Calculated properties

Q: What does r2SCAN+rVV10 give for a surface O atom (bonded to Si, and to Sb of the adsorbate; 0.4 Å below the adsorbate-free surface's top heavy atom) beside the adsorbed product of the step O-SbI2* + H2O → O-SbI(OH)* + HI (earlier: SbI3 binds at O-H and loses I as HI) on OH-terminated α-cristobalite SiO$_{2}$(101) bearing 4.9 single Si–OH groups per square nanometer (0.61 nm⁻² coverage) (remark: the product may have lower forms)?
A: The internuclear distance of the oxygen-silicon bond is 1.61 angstrom and the O–Sb(ads) bond length is 1.94 angstrom.